crystal, symmetry, case, method, result
ordered Ta1.5Nb2.5Au, Amm2, P = 8 GPa, r²SCAN+D3(BJ)-ATM+SOC, mean density of states in a window of roughly ±0.2 eV centred on E_F 0.841 states/eV per atom
Ta2NbSi6, C222, -, MS-B86bl, mean density of states in a window of roughly ±0.2 eV centred on E_F 0.339 states/eV per atom
Ru3CoNi2, Pmmm, -, optPBE-vdW, mean density of states in a window of roughly ±0.2 eV centred on E_F 1.408 states/eV per atom; electron spin polarization in an energy window around E_F -10.01 %; largest local magnetic moment (spin contribution) 1.002 Bohr magnetons
TaMoCoPt, Pmmm, -, LDA, mean density of states in a window of roughly ±0.2 eV centred on E_F 0.622 states/eV per atom; mean carrier speed at the Fermi energy 4.944 10⁵ m/s